Computed values

Within PBEsol on r2SCAN+rVV10 geometries, a free-standing (112) slab of tetragonal (P42/nmc) HfO2 with 8 cation layers (indexed on a 3.6 × 3.6 × 5.2 Å cell, with 3 × (O replaced by 2 F) on each face per 36 Å² cell) (remark: not checked against measurements; it may have no barrier to the lower form; only metastable) is found to have a surface energy σ (mean of both faces, relative to the crystal and free HF and H2O at 0 K) of -0.91 J/m^2, a total energy referenced to the monoclinic (P21/c) bulk crystal and isolated HF and H2O at T = 0 K of -124.3 meV per cation and a magnitude of the vacuum-level step across the film of 0.04 eV. Within PBEsol ΔSCF on r2SCAN+rVV10 geometries, a surface Zn atom (bonded to 4 O; 1.3 Å below the adsorbate-free surface's top heavy atom; one of 2 alike) beside intact adsorbed NH3 on hydroxylated wurtzite ZnO(0001) surface with 5.6 OH per nm² in bridge sites (coverage 0.92 per nm²) (remark: the slab has an unscreened polarization field; the slab's own field lowers the top's lines by roughly 0.2 eV against the substrate's; a bond of the surface opens) is found to have a Zn 2p3/2 relative binding energy (substrate line set to zero) of 0.36 eV. the oxidation of the Si–Sn linkage in the SiGeSn model compound Si(OH)3–SnH3 with AcOOH in H2O (3 further explicit waters, etchant at 1 mol/L, a second alternative to the lowest path found, multistep oxidation) was studied in ωB97M-V/C-PCM//B3LYP-D4 (remark: this method missed its lab check), where its Δ‡G at 25 °C (greatest increase from the reactants or any preceding local minimum) equals 82.7 kJ mol⁻¹. A defect pair of a native O interstitial and a Ge-for-La substitution in hexagonal lanthanum oxide (charge +2, spin 1/2, about C1 symmetry, nucleus: Ge with 4 O at 1.76 to 1.81 Å, part of the defect, 2.79 Å from the atom with the most spin) was studied in r2SCAN on HSE06 geometries (remark: the isotropic part lacks core polarization), where its ⁷³Ge isotropic HF parameter a equals 1.52 MHz and its anisotropic ⁷³Ge hyperfine coupling constant b (A∥ = a + 2b) equals -0.04 MHz. Within RPBE on r2SCAN geometries, vacancy-assisted In migration in rhodium silicide (Pnma, #62) (on Si's site, paired with a vacancy of Si, axes b < a < c, rich limits set by the pure elements or spontaneous vacancies, ignoring other compounds) (remark: the same calculation in r2SCAN missed its lab check; diffusion in real samples may be far faster) is found to have an activation energy of diffusion with equilibrium vacancies, Rh-rich of 2.08 eV and an activation energy of diffusion with equilibrium vacancies, Si-rich of 3.66 eV. Within DFT-r2SCAN, migration of the C interstitial in titanium disilicide (Cmcm, #63) (remark: not checked against measurements) is found to have an Em in the (010) plane (w/o ZPE) of 1.72 eV and an Em in the (010) plane (incl. ZPE) of 1.68 eV. An ordered monolayer of the thiol C6H6S (R-SH → RS* + H*, R = phenyl, H* on a surface anion) on clean β-Ga2O3 (010) surface (1.46 molecules per nm², 1 per cell) was studied in r2SCAN+rVV10 on rev-vdW-DF2 geometries (remark: not checked against measurements; the uncoated surface has a lower, rebuilt form), where its energy change per molecule on reaction of the gas with the uncoated surface (negative if energy is released) equals -3.15 eV. Within DFT-HSE06, a near-interface V_Ga for SiO2 on polar-face Al0.25Ga0.75N (0.8 Å into the Al0.25Ga0.75N from interface 1, the metal face, (0001), of Al0.25Ga0.75N against SiO2, at a site bonded to 3 N + 1 O) (remark: one site in one model; includes a wider rearrangement of the stack; not converged with the cell's size; this method missed its lab check) is found to have a Franck–Condon (vertical) charge transition level, -2 → -3, above the Al0.25Ga0.75N valence band edge of 3.57 eV, a lattice relaxation energy following the vertical -2 → -3 transition of 0.84 eV, a Franck–Condon (vertical) charge transition level, -3 → -2, above the Al0.25Ga0.75N valence band edge of 2.05 eV, a lattice relaxation energy following the vertical -3 → -2 transition of 0.68 eV and a mass-weighted structural difference between the equilibrium geometries in charge states -2 and -3 of 2.2 amu^½ Å. solid Ni(tmeda)(acac)2 (molecular crystal, space group Pc, 2 formula units per primitive cell) was studied in r2SCAN+rVV10//rev-vdW-DF2 (remark: the same calculation in rev-vdW-DF2 missed its lab check on differences between like compounds), where its molar enthalpy of sublimation at T = 298 K equals 123.3 kJ mol⁻¹. Within r2SCAN+rVV10, a terminal O atom attached to only one Hf near the a-HfO2/monolayer MoS2 heterointerface (1.4 Å into the amorphous HfO2 from interface 1, total charge 0, reaction: O-H + H′2 → O-H′ + HH′) (remark: one path at one site in one model; not checked against measurements) is found to have an energy change of the reaction (products minus reactants) of 0.00 eV. A Cd-for-Sr substitution in Aurivillius-phase strontium bismuth tantalate (Cmc2_1, #36) was studied in DFT-r2SCAN (remark: this charge state isn't settled), where its r_min(Cd–O), charge state q = +2 equals 2.25 Å, its magnitude of the Cd displacement from its lattice site for defect charge +2 equals 0.32 Å, its r_min(Cd–O), charge state q = +1 equals 2.30 Å and its magnitude of the Cd displacement from its lattice site for defect charge +1 equals 0.13 Å. Within DFT-r2SCAN, an In atom (with a share of the trapped electrons; neighbours O at 2.15, 2.28, 2.28 and 2.30 Å; nearest metal In at 2.96 Å; 5.11 Å from the defect) at interstitial H (charge -1; as a hydroxyl; nearest metals Zn at 2.6 Å, Zn at 2.6 Å, In at 2.7 Å, In at 2.7 Å and Zn at 3.0 Å) in amorphous In-Zn oxide (In:Zn = 1:1) (remark: such values missed their lab check, which had only other elements; a learned potential made the glass; it may ionize in a larger cell; metals trap two of the electrons, and in HSE06 such forms are almost never as stable as charge +1; includes a lasting rearrangement of the glass; the sign means little, as η is near 1) is found to have an indium-115 quadrupolar coupling C_Q of -197 MHz and an electric-field-gradient (EFG) asymmetry η of 0.93. gaseous Ru(CO)4(NH3) (name: amminetetracarbonylruthenium) was studied in binary-encounter-Bethe (BEB) theory on G0W0 levels//ωB97X-D3(BJ) (remark: not checked against measurements), where its total ionisation cross section σ_ion for 50 eV electrons equals 19.9 Å², its total ionisation cross section σ_ion for 70 eV electrons equals 21.7 Å², its total ionisation cross section σ_ion for 100 eV electrons equals 21.8 Å², its total ionisation cross section σ_ion for 200 eV electrons equals 18.2 Å², its total ionisation cross section σ_ion for 500 eV electrons equals 11.2 Å² and its total ionisation cross section σ_ion for 1000 eV electrons equals 6.90 Å². Within HISS, a defect pair of an O monovacancy and a Ga-for-Al substitution in alpha-alumina (net spin 0 μB at charge 0 and 1 μB at charge -1) (remark: this method missed its lab check) is found to have a (−/0) acceptor level above the valence band of 7.90 eV and a (−/0) acceptor level below the conduction band of 1.55 eV. Within DFT (LDA), Pca2₁ HfO2 with Y on 6.25% and Mo on 3.12% of the cation sites (stress-free, one quasi-random Hf29Y2MoO64 cell) (remark: not checked against measurements) is found to have a unit-cell edge length a of 5.193 Å, a b of 4.992 Å and a lattice parameter c of 5.012 Å. the gas-phase dissociation LaCp2H⁻ → LaCpH⁻ + Cp was studied in ωB97M-V//ωB97X-D3(BJ) (remark: not checked against measurements), where its D(0 K) equals 4.29 eV. A Zn atom (bonded to 4 O; 3.00 Å from the defect) at interstitial H (charge -1; as H on metal; nearest metals Zn at 1.6 Å, Zn at 2.2 Å, Zn at 2.7 Å, In at 2.8 Å and Zn at 3.0 Å) in indium zinc oxide (amorphous, 2 In per 1 Zn) was studied in DFT-r2SCAN (remark: such values missed their lab check; a learned potential made the glass; usually not the lowest form at this charge; includes a lasting rearrangement of the glass), where its electric quadrupole interaction constant C_Q(⁶⁷Zn) equals 22.6 MHz and its electric-field-gradient (EFG) asymmetry η equals 0.34. SiMe3(NMe2) adsorbed on fluorinated rutile SnO2(110), with 4.7 terminal F and 4.7 bridging F per nm² (coverage 0.78 per nm², intact) was studied in r2SCAN+rVV10 (remark: the gap nearly closes, so it's sensitive to the cell and method; at best metastable, as a reacted form is lower in r2SCAN+rVV10), where its Ec^nl contribution to E_ads equals -0.48 eV. O bound to the Ta vacancy in tantalum hemicarbide (P-3m1, #164) (O next to 5 Ta and 1 C, host C displaced off the lattice sites, including the vacancy's formation, O taken from O2 gas, removed Ta referred to the pure element) was studied in RPBE on rescaled r2SCAN geometries (remark: not checked against measurements), where its dissolution energy neglecting zero-point vibrations equals 2.00 eV and its solution energy including r2SCAN zero-point energy equals 2.04 eV. Within RPBE on rescaled rev-vdW-DF2 geometries, H diffusion away from the bulk at the Sc-terminated ScSi(010) surface (axes c < a < b, the most weakly bound atom of an adsorbed layer of 10.3 H atoms/nm² (6 per cell), with the others left on the surface, from its most stable site up to 2.15 Å deep to that on the surface) (remark: not checked against measurements) is found to have an energy barrier for the entire pathway, neglecting zero-point vibrational energy of 0.40 eV. A defect pair of a Si monovacancy and a P-for-Ge substitution in zincblende SiGe (an ordered alloy, net spin 2 μB at charge -1 and 1 μB at charge -2) was studied in HISS (remark: the spin is unsure; such values missed their lab check), where its Franck–Condon shift dFC in charge state -1, from the geometry of charge state -2 equals 0.19 eV, its Huang-Rhys parameter for charge state -1, from the relaxed geometry of charge state -2 equals 13, its effective vibrational energy ħΩ of the charge -1 state along the -1/-2 configuration coordinate equals 15 meV, its Franck–Condon shift dFC in charge state -2, from the geometry of charge state -1 equals 0.17 eV, its Huang-Rhys parameter for charge state -2, from the relaxed geometry of charge state -1 equals 12 and its effective vibrational energy ħΩ of the charge -2 state along the -1/-2 configuration coordinate equals 14 meV. A Ga-for-P substitution in zincblende indium phosphide (F-43m, #216) (charge +3, spin 1/2, about Cs symmetry) was studied in DFT-HSE06 (remark: this charge is never the stable one), where its spin population summed over all Ga atoms equals 0.28 electrons, its spin population summed over all In atoms equals 0.35 electrons and its spin population summed over all P atoms equals 0.36 electrons. An O atom (of a hydroxyl; neighbours Ga at 1.99 Å (which has 5 O), In at 2.29 Å (6 O); H at 0.971 Å; 0.97 Å from the defect) at interstitial H (charge -1; as a hydroxyl; nearest metals Ga at 2.4 Å, In at 2.5 Å, In at 2.6 Å, Ga at 3.1 Å and In at 3.2 Å) in indium gallium oxide (amorphous, 1 In per 1 Ga) was studied in HSE06 on r2SCAN geometries (remark: such values missed their lab check; a learned potential made the glass; metals trap two of the electrons, and in HSE06 such forms are almost never as stable as charge +1; includes a lasting rearrangement of the glass), where its ¹⁷O quadrupole coupling constant (C_Q) equals -5.64 MHz and its electric-field-gradient (EFG) asymmetry η equals 0.47. C on Si's site next to vanadium (V, which isn't a vacancy) on Si's site in 4H-SiC (P63mc) (4H polytype, charge -1, spin 1, on the quasi-cubic site of Si and the quasi-cubic site of Si, about C1 symmetry, nucleus: Si with 4 C at 1.85 to 1.91 Å, 3.17 Å from the atom with the most spin) was studied in DFT-HSE06, where its spin-up minus spin-down electron count in the atom's Voronoi cell equals 0.008 electrons, its s-projected spin magnetization within the atom's PAW sphere equals 0.003 electrons and its site-projected net spin of p character (PAW sphere) equals 0.004 electrons. Within PBE0-D3(BJ)/SMD//B3LYP-D4 with no outer waters, the aqueous equilibrium [Mo(H2O)6]³⁺ + HPO4²⁻ ⇌ [Mo(HPO4)(H2O)5]⁺ + H2O (ligand, in any protonation state: phosphate) (remark: the same calculation in ωB97M-V/SMD missed its lab check; the method's mean absolute error on like measurements is 10.0 log units) is found to have a log stability constant (log₁₀ K) at 25 °C of 25.3. Within DFT-HSE06, Zn_Si close to the interface of the a-SiO2/a-InGaZnO4 heterostructure, model no. 2 (1.6 Å into the amorphous SiO2 from interface 2, at a site bonded to 4 O) (remark: one site in one model; includes a wider rearrangement of the stack; involves a charge at which the stack's own anions bond to each other; not converged with the cell's size; this method missed its lab check; includes rebonding) is found to have a mass-weighted structural difference between the equilibrium geometries in charge states +2 and +1 of 22.2 amu^½ Å. the [Ce(H2PO4)2(H2O)7]²⁺ complex in water (tricapped trigonal prismatic, singlet, ligand bound by 2 phosphoryl O, protonated at phosphoryl O ×4; ligand, in any protonation state: phosphate) was studied in B3LYP-D4/C-PCM with no outer waters, where its shortest Ce–O bond length to the ligand's phosphoryl O atoms equals 2.195 Å, its d_max(Ce–O_phosphoryl) equals 2.224 Å, its d_min(Ce–OH2) equals 2.488 Å and its longest Ce–O(H2O) bond equals 2.641 Å. An O atom (bonded to 2 Ga and 1 Zn; to 3 Ga and 1 Zn without the defect; 3.91 Å from the defect) at interstitial H (charge -1; as a hydroxyl; nearest metals Ga at 2.4 Å, Ga at 2.6 Å, Zn at 2.7 Å, Ga at 2.8 Å and Ga at 2.8 Å) in amorphous Ga-Zn oxide (Ga:Zn = 1:1) was studied in DFT-r2SCAN (remark: not checked against measurements; a learned potential made the glass; metals trap two of the electrons; without the cell's charged background, about 0.2 eV higher per unit of positive charge; with the core hole its sign may differ), where its O 1s binding energy shift in the initial-state approximation, relative to the O mean in the pristine film equals 0.18 eV and its initial-state oxygen 1s core-electron binding energy minus that of the same atom without the defect equals -0.88 eV. Within HISS, F-decorated O vacancy near the interface of amorphous Al2O3 on amorphous SiO2 (2.1 Å into the amorphous Al2O3 from interface 1) (remark: one site in one model; includes a wider rearrangement of the stack; the same calculation in HSE06 missed its lab check) is found to have a trap energy ET − EV for the +1/-1 transition, with respect to the a-Al2O3 valence band of 5.42 eV. Ag6 cluster on Rh(111) (lowest heaped or upright form) was studied in DFT-PBEsol, where its shortest intracluster Ag–Ag distance equals 2.64 Å, its d_min(Rh_surf) equals 2.65 Å, its Q_Bader of the cluster equals 0.23 e, its net spin magnetization of the cluster by Hirshfeld partitioning equals 0.0 Bohr magnetons and its adhesion energy of the cluster to the support, without cluster relaxation energy (positive = attractive) equals 8.20 eV. CH3CH(CH3)OH on PF3/Mo(110) at a precoverage of 3.6 PF3/nm² (1.12 nm² cell) was studied in rev-vdW-DF2, where its shortest O-Mo distance (adsorbate O, surface Mo) equals 2.34 Å, its C–C bond distance in the adsorbate equals 1.51 Å and its C-O bond length of the adsorbed species equals 1.52 Å. a 3-atom Pd cluster on bare Ge(100), with buckled dimers (p(2×2)) (lowest form found, including any reaction with the surface) was studied in DFT-PBEsol (remark: the same calculation in r2SCAN+rVV10 missed its lab check; an atom lies within the surface; the lowest form lies wholly beneath the top layer; it reacts with the surface, and a lower structure may well be missing), where its per-atom dissociation energy of the supported cluster into isolated adatoms equals -0.10 eV, its ΔE per atom relative to bulk metal equals -0.21 eV and its binding energy per atom relative to free atoms (positive = bound) equals 4.66 eV.